## Ni3Sn4 (C2/m), -2.4% uniaxial strain along [100]
DFT-PBEsol results
energy relative to the unstrained cell: 5.106 meV/atom
uniaxial stress, positive in tension: -3.820 GPa

## CdHgSSe (Ima2, orthorhombic), +1% (001) biaxial strain
B3LYP results
calculated band gap: 1.1 eV